Simulation summary

The F_O-Ti_Hf associate in polar orthorhombic HfO2 in Pca2_1 (charge -1, spin 1, on the O site with 3 Hf at a mean 2.10 Å, about C1 symmetry, nucleus: Hf with 7 O at 2.06 to 2.22 Å, 3.37 Å from the atom with the most spin) was studied in HSE (remark: hardly checked against measurements for such a metal; the electron may be partly the host's own; the isotropic part lacks core polarization), where its ¹⁷⁷Hf principal hyperfine coupling constant (smallest in magnitude) equals 3.90 MHz, its intermediate-magnitude principal value of the ¹⁷⁷Hf hyperfine tensor equals 4.31 MHz and its ¹⁷⁷Hf A-tensor eigenvalue of largest magnitude equals 4.36 MHz.